intermetallic BaAg4Zn4 (I4/m); PBEsol; wavenumber of the lowest-lying optical phonon at the Brillouin zone centre (negative if imaginary) 25.18 1/cm
MgLaPt (P31m), neutral N interstitial, 27-atom cell, from the pure elements; r2SCAN+SOC (remark: doubtful: it includes the strain energy of another functional's geometry); energy of formation -1.22 eV
InSb2Se3 (P-3m1), neutral interstitial antimony, 48-site supercell; HSE06+D3(BJ); calculated highest occupied to lowest unoccupied eigenvalue gap 0.000 eV
intermetallic Y3Pt2Ni(110) slab (P4/mmm), 12.1 Å thin film; HSE06; calculated E_gap 0.00 eV